First-principles data

## a free-standing (100) film of 2 cation layers cut from polar orthorhombic (Pca21) HfO2, polar axis c, with 2 H2O taken up on each face per 25 Å² cell
r2SCAN+rVV10 results
remark: not checked against measurements
surface stress along the cell's 5.01 Å edge (positive if tensile): 0.77 N/m
surface stress perpendicular to the cell's 5.01 Å edge (positive if tensile): -1.21 N/m
magnitude of the shear surface stress along the cell's 5.01 Å edge: 1.25 N/m